Simulation summary

We ran r2SCAN+rVV10//rev-vdW-DF2 on the reaction chd* → cyclo[CH2CHCHCHCHCH]* + H* on Rh(111) precovered with 1.9 (MeCp) per nm² (1.57 nm² cell, chd: 1,3-cyclohexadiene) (remark: the same calculation in rev-vdW-DF2 missed its lab check on clean surfaces' barriers; the saddle is mainly another motion than the bond's breaking; the slab's lower magnetic state isn't used) and found that its activation barrier relative to the adsorbed reactant is 0.38 eV. We ran RPBE//rev-vdW-DF2 on the reaction AlI3* → AlI2* + I* on Al-terminated θ-CuAl2(001) precovered with 1.1 iPr-amd per nm² (1.83 nm² cell, iPr-amd: N,N'-diisopropylacetamidinate) (remark: the surface itself rearranges; the layer rearranges into a higher form than its reference, and a lower one may exist) and found that its activation barrier relative to the adsorbed reactant is 0.26 eV and its E_a,app (from the gas-phase reactant) is -0.67 eV. When the reaction Mo(CH2CHCH2)Cp(CO)2* → MoCp(CO)2* + CH2CHCH2* on Mo(321) precovered with 6.6 CO per nm² (supercell area of 1.67 nm²) is calculated with optB88-vdW//rev-vdW-DF2 (remark: the same calculation in rev-vdW-DF2 missed its lab check on clean surfaces' barriers; an adsorbate's ring lies on the surface, and has nearly left its metal; the barrier may be far too high, as the path may not begin at the reactant's lowest pose; the saddle is mainly another motion than the bond's breaking), the activation barrier relative to the adsorbed reactant is 0.61 eV. We ran rev-vdW-DF2 on the reaction iPr-dad* → CH3CH(CH3)NCHCHNC(CH3)CH3* + H* on Ni/Si-terminated NiSi(010) (axes b < a < c) (iPr-dad: 1,4-diisopropyl-1,4-diazabutadiene) (remark: this method missed its lab check) and found that its activation barrier relative to the adsorbed reactant is 0.81 eV and its E_a,app (from the gas-phase reactant) is -2.47 eV. When the reaction CHCCHCHC* → CHCHC* + CHC* on Ir(100) is calculated with rev-vdW-DF2 (remark: this method missed its lab check), the activation barrier relative to the adsorbed reactant is 1.71 eV. We ran optB88-vdW//rev-vdW-DF2 on SiH3CH3* → CH3* + SiH3* on tetragonal MoSi2(112) (Si-terminated) with 16.9 Si/nm² preadsorbed (supercell area of 1.24 nm²) (remark: the same calculation in rev-vdW-DF2 missed its lab check on clean surfaces' barriers; the surface itself rearranges; the layer rearranges into a lower form than its reference; the layer has a lower arrangement that the search missed; counts from the reactant's rearranged layer; the top may be too high, as its layer is in a higher form than the reactant's) and found that its activation barrier relative to the adsorbed reactant is 1.57 eV. When SiH3Cl* → SiH3* + Cl* on Ru/Si-terminated CsCl-type RuSi(110) with 7.2 Cl/nm² preadsorbed (supercell area of 0.97 nm²) is calculated with rev-vdW-DF2 (remark: this method missed its lab check on clean surfaces' barriers; the layer rearranges into a higher form than its reference, and a lower one may exist; the saddle has no imaginary mode on a rigid slab; the surface itself rearranges), the activation barrier relative to the adsorbed reactant is 0.96 eV. We ran r2SCAN+rVV10//rev-vdW-DF2 on the reaction TiCpCl3* → TiCpCl2* + Cl* on Si-terminated C54-TiSi2(111) precovered with 17.6 Ti per nm² (supercell area of 1.36 nm²) (remark: the same calculation in rev-vdW-DF2 missed its lab check on clean surfaces' barriers; the program warned about an electronic state; an adsorbed state may be short-lived; it may split as it lands) and found that its activation barrier relative to the adsorbed reactant is 0.09 eV. When the reaction Ru(Me-amd)2(CO)2* → Ru(Me-amd)2(CO)* + CO* on Ru(10-15) precovered with 10.6 B per nm² (1.69 nm² cell, Me-amd: N,N'-dimethylacetamidinate) is calculated with optB88-vdW//rev-vdW-DF2 (remark: the same calculation in rev-vdW-DF2 missed its lab check on clean surfaces' barriers; the surface itself rearranges; a bond is so stretched that an adsorbate may be little more than its pieces; the barrier may be far too high, as the path may not begin at the reactant's lowest pose; the saddle has no imaginary mode on a rigid slab; the search may have missed a lower arrangement of the layer), the activation barrier relative to the adsorbed reactant is 0.42 eV. When the reaction Ru(chd)(CO)3* → Ru(chd)(CO)2* + CO* on Al-terminated RuAl(100) precovered with 16.1 H per nm² (1.61 nm² cell, chd: 1,3-cyclohexadiene) is calculated with rev-vdW-DF2 (remark: this method missed its lab check on clean surfaces' barriers; the saddle has no imaginary mode on a rigid slab; the saddle is mainly another motion than the bond's breaking), the activation barrier relative to the adsorbed reactant is 0.25 eV, the E_a,app (from the gas-phase reactant) is -1.83 eV and the E_TS(covered) − E_TS(clean), both relative to the gas phase is -0.91 eV. When the reaction Si2Cl6* → SiCl2SiCl3* + Cl* on Si-terminated PtSi(011) (axes b < a < c) precovered with 3.8 CH3 per nm² (supercell area of 1.58 nm²) is calculated with rev-vdW-DF2 (remark: this method missed its lab check on clean surfaces' barriers; DFT didn't follow the whole path), the activation barrier relative to the adsorbed reactant is 0.47 eV, the E_a,app (from the gas-phase reactant) is -0.12 eV and the E_TS(covered) − E_TS(clean), both relative to the gas phase is -0.02 eV. We ran rev-vdW-DF2 on the reaction Co(acac)2* → Co(acac)* + acac* on Si-terminated CoSi2(111) precovered with 4.7 I per nm² (1.49 nm² cell, acac: acetylacetonate) (remark: this method missed its lab check on clean surfaces' barriers; getting through the layer probably has a higher barrier) and found that its activation barrier relative to the adsorbed reactant is 0.14 eV and its E_a,app (from the gas-phase reactant) is -0.74 eV. We ran RPBE//rev-vdW-DF2 on the reaction Al(EtCp)Cl2* → AlCl2* + (EtCp)* on Al/Ir-terminated IrAl(110) (remark: an adsorbate's ring lies on the surface, and has nearly left its metal) and found that its activation barrier relative to the adsorbed reactant is 0.58 eV. We ran RPBE//rev-vdW-DF2 on CH2CCH(ads) → CH2C(ads) + CH(ads) on Ni2Al3(10-11) with Al termination (remark: a much lower path may exist) and found that its activation barrier relative to the adsorbed reactant is 2.02 eV. When the reaction Ti(NH3)CpCl* → Ti(NH2)CpCl* + H* on N/Ti-terminated TiN(100) is calculated with rev-vdW-DF2 (remark: this method missed its lab check), the activation barrier relative to the adsorbed reactant is 0.39 eV. We ran r2SCAN+rVV10//rev-vdW-DF2 on the dissociation of adsorbed Hf(NH3)Cl2 into adsorbed Hf(NH3)Cl and Cl on the Hf/N-terminated HfN(100) surface (remark: the same calculation in rev-vdW-DF2 missed its lab check) and found that its activation barrier relative to the adsorbed reactant is 0.95 eV.